Computed values

formula, case, theory, remark, result
"capacitor at V = 0 (film: wurtzite Al0.67Sc0.33N (0001), both electrodes: TiN (111) with Ti termination)", "8 cation planes thick, ordered alloy with zigzag chains of the rarer cation, rock-salt TiN strained to fit the film, abrupt single-domain model, polarized from bottom to top, with one N vacancy in the layer of cation plane 5 from the bottom, one per 55 Å², neutral cell, planes counted from the interface that the polarization points away from", r2SCAN+rVV10, not checked against measurements; the electrode is strained by up to 5.6%, "polar cation–anion offset (out of plane, cation plane no. 7) 0.58 Å; polar cation–anion offset (out of plane, cation plane no. 8) 0.61 Å"
a shorted capacitor of wurtzite Ga0.67Sc0.33N (0001) between V-ended VN(111) electrodes, "8 cation planes thick, ordered alloy with zigzag chains of the rarer cation, rock-salt VN strained to fit the film, single domain, planes counted from the interface that the polarization points away from", r2SCAN+rVV10, not checked against measurements; an interface reacted, "polar cation–anion offset (out of plane, cation plane no. 7) 0.62 Å; polar cation–anion offset (out of plane, cation plane no. 8) -1.29 Å"
short-circuited capacitor of tetragonal P4mm PbZr0.5Ti0.5O3(001) with O-terminated IrO2(101) electrodes, "11 cation planes thick, ending in (Zr,Ti)O2, ordered alloy, rutile IrO2 strained to fit the film, abrupt single-domain model, planes counted from the interface that the polarization points away from", r2SCAN+rVV10, not checked against measurements; the electrode is strained by up to 5.9%; an electrode reconstructed, "polar cation–anion offset (out of plane, cation plane no. 7) 0.25 Å; polar cation–anion offset (out of plane, cation plane no. 8) 0.32 Å; polar cation–anion offset (out of plane, cation plane no. 9) 0.28 Å; polar cation–anion offset (out of plane, cation plane no. 10) 0.33 Å; polar cation–anion offset (out of plane, cation plane no. 11) 0.14 Å"
polar tetragonal (P4mm) PbZr0.5Ti0.5O3(001) slab between the (001) faces of two short-circuited nickel electrodes, "16 cation planes thick, ending in (Zr,Ti)O2 below and PbO above, ordered alloy, fcc Ni strained to fit the film, single domain, polarized toward the top interface, planes counted from the interface that the polarization points away from", r2SCAN+rVV10, not checked against measurements, "polar cation–anion offset (out of plane, cation plane no. 7) 0.35 Å; polar cation–anion offset (out of plane, cation plane no. 8) 0.46 Å; polar cation–anion offset (out of plane, cation plane no. 9) 0.35 Å; polar cation–anion offset (out of plane, cation plane no. 10) 0.46 Å; polar cation–anion offset (out of plane, cation plane no. 11) 0.35 Å; polar cation–anion offset (out of plane, cation plane no. 12) 0.46 Å"